Calculated properties

According to HSE06, interstitial O near the interface of amorphous Al2O3 on amorphous SiO2 (0.7 Å into the amorphous SiO2 from interface 2, bonded to 1 Al + 1 Si at charge +1, bonded to 1 Al + 1 Si at charge -2) (remark: one site in one model; the defect moves or rebonds away from this site; this method missed its lab check; includes rebonding) has a vertical transition level relative to the a-Al₂O₃ valence band maximum, q = +1 → 0 of 2.71 eV, a Franck-Condon relaxation energy in charge state 0 after the vertical transition from +1 of 2.41 eV and a configuration coordinate displacement ΔQ for the +1/0 transition of 14.3 amu^½ Å.